First-principles data

PtNiSi2 [Pmc21, No. 26], Cu dopant on a Ni site (CuNi) (next to 2 Ni, 2 Pt and 6 Si), 12.5% Cu doping by PBEsol -> mean density of states in a window of roughly ±0.4 eV centred on EF 0.306 states/eV per atom